First-principles data

- Al4SnSb2Se (I-42m, tetragonal), (110) facet: r²SCAN surface energy 0.62 J/m2
- PbSn2GeTe4 (Cm, monoclinic), temperature: 600, bands: hse06: Boltzmann transport at a constant relaxation time (r2SCAN's bands fitted to HSE06's, with spin-orbit coupling) Seebeck coefficient without doping at 600 K 50 μV/K
- MgCo2O4 (P2/m, monoclinic): r²SCAN lattice thermal conductivity along a at 300 K by the Boltzmann equation in r2SCAN 35.98 W/(m K), lattice thermal conductivity along b at 300 K by the Boltzmann equation in r2SCAN 48.39 W/(m K), lattice thermal conductivity along c at 300 K by the Boltzmann equation in r2SCAN 15.98 W/(m K), free path beyond which half of the heat is carried at 300 K by the Boltzmann equation in r2SCAN 39.6 nm, mean lattice thermal conductivity with one isotope of each element at 300 K by the Boltzmann equation in r2SCAN 33.10 W/(m K), share of the heat-carrying phonons' scattering that is by four-phonon collisions at 300 K by the Boltzmann equation in r2SCAN 4.1 %
- Pb3Hf2S7 (Pnma): r2SCAN+rVV10 shear modulus 20 GPa, Young's modulus 55 GPa
- Ta2SiO6 (P4_2/mnm, tetragonal), (211) facet: r²SCAN (remark: may be polar) surface energy 1.68 J/m2
- InAlO3 (R-3): HSE06 magnetic moment 0.00 μB/atom
- CaHfSb (P4/nmm, tetragonal): r²SCAN formation energy -0.80 eV/atom
- NaBa3RuS6 (R-3c, rhombohedral): r²SCAN formation energy -1.58 eV/atom
- AlGe2P (R3m, rhombohedral), temperature: 300: Boltzmann equation in PET-MAD, on a structure that the potential relaxed and DFT didn't share of the lattice thermal conductivity that is tunnelling between modes at 300 K by the Boltzmann equation in a learned potential 0.23 %, share of the heat-carrying phonons' scattering that is by four-phonon collisions at 300 K by the Boltzmann equation in a learned potential 8.9 %, free path beyond which half of the heat is carried at 300 K by the Boltzmann equation in a learned potential 145.9 nm, lattice thermal conductivity along a at 300 K by the Boltzmann equation in a learned potential 47.65 W/(m K), lattice thermal conductivity along b at 300 K by the Boltzmann equation in a learned potential 47.65 W/(m K), lattice thermal conductivity along c at 300 K by the Boltzmann equation in a learned potential 34.49 W/(m K)
- Y3C12Sb2 (P-3m1): rev-vdW-DF2 formation energy -0.33 eV/atom
- Zr2OsPtSb2 (P-4m2, tetragonal): r²SCAN formation energy -0.93 eV/atom
- K3TmO3 (C2/m, monoclinic): HSE06 (remark: 4f moments left out) magnetic moment 0.00 μB/atom
- La5Rh3 (I-4, tetragonal): r²SCAN volume 28.5 Å³/atom
- MgTaN2 (P63/mmc): r²SCAN spin polarisation of the current, negative for the minority spin 4 %, lowest plasma frequency of any direction 2.27 eV, highest plasma frequency of any direction 2.83 eV, resistivity times mean free path 27.5 10⁻¹⁶ Ω m², resistivity times mean free path, along the best axis 26.9 10⁻¹⁶ Ω m², resistivity times mean free path, along the worst axis 27.8 10⁻¹⁶ Ω m²
- PbBiSbTe (R3m, rhombohedral): r²SCAN shear modulus 18 GPa, Young's modulus 44 GPa
- Cs4RbTl3Ni8Cr12O48 (R3, rhombohedral): r2SCAN+U (remark: the magnetic order is undecided) magnetic moment 0.00 μB/atom
- Sc2SnSe4 (Cmcm): Meep, on r2SCAN+rVV10 with the gap of HSE06 wire-grid extinction ratio at 365 nm 30.6 dB, wire-grid transmittance at 365 nm 62 %
- Zn3GaSbTe3 (Pmm2, orthorhombic): r2SCAN+rVV10 shear modulus 27 GPa, Young's modulus 69 GPa
- ScGa7P8 (F-43m): r2SCANh, of the electrons alone, at long wavelengths birefringence 0.000, refractive index 3.004
- GaSbTe (R-3m, rhombohedral): r2SCAN+D4 volume 32.5 Å³/atom
- Cd3Ga2Si2P4S4 (P-4, tetragonal): r²SCAN shear modulus 31 GPa, Young's modulus 77 GPa
- GeSbTe3 (P-31m, trigonal): Boltzmann equation in r2SCAN+rVV10 share of the lattice thermal conductivity that is tunnelling between modes at 300 K by the Boltzmann equation in r2SCAN 6.62 %, ratio of the best direction's lattice thermal conductivity to the worst's at 300 K by the Boltzmann equation in r2SCAN 2.53, lattice thermal conductivity in its worst direction at 300 K by the Boltzmann equation in r2SCAN 0.86 W/(m K), mean width of the phonons, as a share of their frequency, at 300 K by the Boltzmann equation in r2SCAN 2.29 %, mean lattice thermal conductivity at 300 K by the Boltzmann equation in r2SCAN 1.73 W/(m K)
- MgCu6Zn5 (P-3m1, trigonal): r2SCAN, quasi-harmonic to first order mean linear thermal expansion at 300 K by r2SCAN 20.0 10⁻⁶/K, mean Grüneisen parameter at 300 K by r2SCAN 2.28, thermal pressure coefficient at 300 K by r2SCAN 7.02 MPa/K
- Hf5Te4 (I4/m, tetragonal): r2SCAN, with independent particles film's extinction coefficient k at 365 nm 1.74, film's refractive index n at 365 nm 2.63
- SiSe (Cmc2_1, orthorhombic), (011) facet: r2SCAN+D4 (remark: may be polar) surface energy 0.23 J/m2
- CsRbSnBrCl5 (Imm2, orthorhombic): G0W0 with spin-orbit coupling calculated band gap 4.93 eV
- MgO (Fm-3m, cubic), temperature: 300, grain: 20: Boltzmann equation in PET-OMat, on a structure that the potential relaxed and DFT didn't share of the lattice thermal conductivity that is tunnelling between modes at 300 K by the Boltzmann equation in a learned potential 0.60 %, share of the heat-carrying phonons' scattering that is by four-phonon collisions at 300 K by the Boltzmann equation in a learned potential 12.4 %, free path beyond which half of the heat is carried at 300 K by the Boltzmann equation in a learned potential 34.6 nm, lattice thermal conductivity along a at 300 K by the Boltzmann equation in a learned potential 44.43 W/(m K), lattice thermal conductivity along b at 300 K by the Boltzmann equation in a learned potential 44.43 W/(m K), lattice thermal conductivity along c at 300 K by the Boltzmann equation in a learned potential 44.43 W/(m K) [experiment: thermal conductivity = 36 W/(m K) (cubic), thermal conductivity = 40 W/(m K) (ceramic, 298 K, approximate typical value, dense, fine-grained)]
- Ag2Co2In(PO4)3 (C2/c, monoclinic), temperature: 300: Boltzmann equation in PET-OMat, on a structure that the potential relaxed and DFT didn't mean width of the phonons, as a share of their frequency, at 300 K by the Boltzmann equation in a learned potential 3.71 %, share of the lattice thermal conductivity that is tunnelling between modes at 300 K by the Boltzmann equation in a learned potential 40.47 %, share of the heat-carrying phonons' scattering that is by four-phonon collisions at 300 K by the Boltzmann equation in a learned potential 12.1 %, free path beyond which half of the heat is carried at 300 K by the Boltzmann equation in a learned potential 2.9 nm
- K4BeSb2 (R-3m, rhombohedral): r2SCAN+rVV10 magnetic moment 0.00 μB/atom
- TlCuO (I-4m2, tetragonal): r2SCAN+U volume 19.1 Å³/atom
- CsTlBa2V2O8 (P2_1, monoclinic): r²SCAN density 5.56 g/cm³, energy above competing phases 2 meV/atom, cohesive energy 5.50 eV/atom
- Ta2CuZn3 (P6_3/mmc, hexagonal): r²SCAN formation energy -0.10 eV/atom